Simulation summary

* lanthanum iron germanide (La$_{2}$FeGe$_{4}$) (No. 38): r²SCAN (remark: doubtful; without LO-TO splitting) maximum zone-center phonon frequency (no LO-TO splitting) 286 1/cm
* cesium thallium arsenide (Cs$_{2}$TlAs) (No. 38): MACE-MPA-0 (machine-learned potential) (remark: without LO-TO splitting) maximum zone-center phonon frequency (no LO-TO splitting) 122 1/cm